Computed values

Ti2MoNi [Fm-3m] by r2SCAN meta-GGA -> imaginary part of the dielectric constant due to interband transitions at 3 eV 26, imaginary part of the dielectric constant due to interband transitions at 5 eV 11
ordered SrMg0.5Zn0.5 [No. 123] by r2SCAN meta-GGA -> E_form -0.07 eV/atom